{"formula": "MgZnSe2", "sg": "P-4m2", "case": "Au on Mg's site, an ordered alloy", "xc": "DFT-HSE06", "remark": "a lower state may be missing", "emission width at 300 K (electron capture at charge 0) [eV]": 0.29}
{"formula": "cubic ordered Mg₀.₁₂₅Zn₀.₈₇₅Se", "sg": "F4̄3m, cubic", "case": "tantalum substitutional on magnesium (Ta(Mg)), alloy with an ordered atomic arrangement", "xc": "DD-RSH-CAM", "emission width at 300 K (electron capture at charge +2) [eV]": 0.29}
{"formula": "monoclinic Al₇BN₈", "sg": "Cm, monoclinic", "case": "nickel substitutional on boron (Ni(B)), alloy with an ordered atomic arrangement", "xc": "DFT-HSE06", "remark": "this method missed its lab check on levels", "emission width at 300 K (electron capture at charge 0) [eV]": 0.61}
{"formula": "wurtzite CdS", "sg": "P63mc", "case": "Bi on S's site", "xc": "DD-RSH-CAM", "remark": "this method missed its lab check on levels", "emission width at 300 K (hole capture at charge -1) [eV]": 0.35}
{"formula": "zinc blende SZn", "case": "rhodium substitutional on zinc (Rh(Zn))", "xc": "DFT-HSE06", "emission width at 300 K (hole capture at charge -1) [eV]": 0.37}
{"formula": "YAG (Al₅O₁₂Y₃)", "sg": "Ia3̄d, cubic", "case": "iridium substitutional on aluminum (Ir(Al)), substitutional site 16a, coordination number 6 with O ligands, mean bond length at the site 1.92 Å", "xc": "DD-RSH-CAM", "emission width at 300 K (electron capture at charge +1) [eV]": 0.74}
{"formula": "3C-CSi", "sg": "F4̄3m, cubic", "case": "interstitial gold (Auᵢ)", "xc": "DFT-HSE06", "remark": "a lower state may be missing; the guest may have taken a host atom's site; this method missed its lab check on levels", "emission width at 300 K (electron capture at charge +2) [eV]": 0.37}
{"formula": "Si2CN4", "sg": "Aea2", "case": "interstitial Ru", "xc": "DFT-HSE06", "remark": "a lower state may be missing; this method missed its lab check on levels", "emission width at 300 K (electron capture at charge +1) [eV]": 0.83}